Calculated properties

With PBE+SOC, we obtain for TiMoN2 (P-3m1) (at 10 GPa) an average DOS within approximately ±0.2 eV of the Fermi level of 0.252 states/eV per atom. With DFT (LDA), we obtain for cubic FePt3 (#221) (cell parameters taken from Ni3Fe) an average DOS within approximately ±0.2 eV of the Fermi level of 1.373 states/eV per atom, a mean Fermi speed of 3.996 10⁵ m/s, a spin polarization P close to the Fermi level of 11.53 % and a maximum site-projected spin moment of 1.107 Bohr magnetons. Experiment gives unstrained FePt3 (Cu3Au type, Pm-3m) an ordered moment of 3.3 μB (for Fe, atomically ordered, neutron diffraction). With LAK, we obtain for orthorhombic Si4Ti2VZr (#25) (remark: doubtful: the k-mesh, or the interpolation on it, may be too coarse) an average DOS within approximately ±0.2 eV of the Fermi level of 0.460 states/eV per atom. Calculations on rhombohedral BiCuTe2 (#166) with DFT (PBEsol) yield an average DOS within approximately ±0.2 eV of the Fermi level of 0.346 states/eV per atom and a mean Fermi speed of 7.105 10⁵ m/s. Calculations on rhombohedral C2Si3 (#160) with DFT (LDA) yield an average DOS within approximately ±0.2 eV of the Fermi level of 0.166 states/eV per atom. Calculations on orthorhombic Fe3Ni3Pt2 (#47) (biaxially strained by -1% in the (010) plane) with DFT (PBE) yield an average DOS within approximately ±0.2 eV of the Fermi level of 0.651 states/eV per atom, a spin polarization P close to the Fermi level of -43.80 % and a maximum site-projected spin moment of 2.921 Bohr magnetons. With DFT (LDA), we obtain for HfZrTiN3 (I4mm) an average DOS within approximately ±0.2 eV of the Fermi level of 0.339 states/eV per atom. Calculations on tetragonal Al2C2La3Mn3 (#115) (at p = 12 GPa) with DFT (r2SCAN) yield an average DOS within approximately ±0.2 eV of the Fermi level of 0.445 states/eV per atom, a spin polarization P close to the Fermi level of 5.65 % and a maximum site-projected spin moment of 3.563 Bohr magnetons. With DFT (r2SCAN), we obtain for tetragonal CSiW2 (#123) (cell parameters taken from Ta2SiC) an average DOS within approximately ±0.2 eV of the Fermi level of 0.615 states/eV per atom, a mean Fermi speed of 5.136 10⁵ m/s, a polycrystalline shear modulus in the Voigt-Reuss-Hill approximation of 69.65 GPa, an E_VRH of 186.0 GPa, a stiffness matrix element C11 of 266.1 GPa and a stiffness matrix element C12 of 188.4 GPa. With DFT (r2SCAN), we obtain for a two-dimensional structure of NbS3SeW (uniaxial strain ε_yy = -1.5%, y in-plane and ⊥ shortest lattice vector) an average DOS within approximately ±0.2 eV of the Fermi level of 0.482 states/eV per atom. Calculations on monoclinic HfSi4V3 (#6) with DFT (PBE) yield an average DOS within approximately ±0.2 eV of the Fermi level of 0.755 states/eV per atom. Calculations on cubic BaHfNbO6Sr (#216) with PW91 yield an average DOS within approximately ±0.2 eV of the Fermi level of 0.224 states/eV per atom. Calculations on In3Sb (Pmm2) with DFT (LDA) yield an average DOS within approximately ±0.2 eV of the Fermi level of 0.462 states/eV per atom and a mean Fermi speed of 7.734 10⁵ m/s. With LDA (VWN), we obtain for MoSb2 (Pnnm) an average DOS within approximately ±0.2 eV of the Fermi level of 0.792 states/eV per atom. Calculations on Mo4TiN5 (R-3m) with TPSS yield an average DOS within approximately ±0.2 eV of the Fermi level of 0.598 states/eV per atom. With DFT (PBE), we obtain for trigonal CoNiRuSi6 (#156) (ε_[1-100] = -1%, uniaxial) an average DOS within approximately ±0.2 eV of the Fermi level of 0.350 states/eV per atom. With optB88-vdW, we obtain for orthorhombic HfSi4Ta3 (#25) an average DOS within approximately ±0.2 eV of the Fermi level of 0.445 states/eV per atom. Calculations on tetragonal Ba2InO6V (#123) with AM05 yield an average DOS within approximately ±0.2 eV of the Fermi level of 0.082 states/eV per atom. Calculations on Ti5CN4 (C2/m) (+2.25% shear strain between [001] and [010]) with DFT (LDA) yield an average DOS within approximately ±0.2 eV of the Fermi level of 0.334 states/eV per atom, an elastic strain energy of 3.519 meV atom⁻¹ and a shearing stress (τ) of 5.473 GPa. Calculations on L12 Co3Nb with LDA (VWN) yield an average DOS within approximately ±0.2 eV of the Fermi level of 0.999 states/eV per atom and a mean Fermi speed of 2.648 10⁵ m/s. With vdW-DF-C09, we obtain for 1T-VS2 (P-3m1) (on the lattice of TaS2) (remark: doubtful) an average DOS within approximately ±0.2 eV of the Fermi level of 0.523 states/eV per atom and a spin polarization P close to the Fermi level of 20.27 %. Calculations on trigonal AlN2W (#156) with DFT (PBEsol) yield an average DOS within approximately ±0.2 eV of the Fermi level of 0.660 states/eV per atom and a mean Fermi speed of 2.477 10⁵ m/s. Calculations on tetragonal C5NbSi4 (#119) with GFN1-xTB (tight binding) yield an average DOS within approximately ±0.2 eV of the Fermi level of 0.456 states/eV per atom, a polycrystalline shear modulus in the Voigt-Reuss-Hill approximation of 90.03 GPa, an E_VRH of 230.7 GPa, a stiffness matrix element C11 of 333.1 GPa, a stiffness matrix element C12 of 67.95 GPa and a stiffness matrix element C13 of 126.3 GPa. Calculations on a sheet of Nb2S3Se with DFT (PBE) yield an average DOS within approximately ±0.2 eV of the Fermi level of 0.828 states/eV per atom.